Simulation summary

r2SCAN+rVV10 gives a Cl atom (in Cl4W; bonded to W, and to Pd of the surface; one of 3 alike) of the adsorbed product of the step WCl5 → WCl4* + Cl* on clean (111) surface of palladium (coverage 0.95 per nm²) (remark: the product may have lower forms) a Cl-W bond distance of 2.42 angstrom, a Cl(adsorbate)-Pd(surface) bond distance of 2.57 angstrom and a Δz above the uppermost heavy atom of the adsorbate-free surface of 2.4 angstrom.